Calculated properties

rhombohedral ZnAlNSe (space group R3m) | MACE-MPA-0 (machine-learned potential) | energy of formation -0.64 eV/atom